DFT results

At the r2SCAN on r2SCAN+rVV10 geometries level, a surface Ru atom (bonded to H, 6 Al and 4 Ru; 0.1 Å above the adsorbate-free surface's top heavy atom) beside intact adsorbed SiH3(NEt2) on pristine RuAl (110) facet (1.00 nm⁻² coverage) (remark: at best metastable, as a reacted form is lower) shows a ground-state Bader charge of Ru of -1.73 e and a Bader charge on core-ionised Ru, counting the hole's positive charge of -1.56 e.